Task: estimate the r2SCAN on HSE06 geometries result for the In–Zn complex (In_Ga–Zn_Ga) in wurtzite gallium mononitride (charge 0, spin 1/2, about Cs symmetry, nucleus: Ga with 4 N at 1.91 to 1.95 Å, 3.8 Å from the atom with the most spin, mean of 2 alike) (remark: the isotropic part lacks core polarization; in a test radical the isotropic part was over 25% off the all-electron value).
Answer: isotropic ⁶⁹Ga hyperfine coupling a -31.9 MHz and axial ⁶⁹Ga hyperfine coupling b (A∥ = a + 2b) -0.87 MHz